DFT results

- Hf-Ti compound HfTi$_3$ (space group P6$_3$/mmc, #194): DFT-r2SCAN formation energy 0.0 eV per atom
- MgAl2Te2S2 (space group P-3m1): r²SCAN+rVV10 formation energy -1.0 eV per atom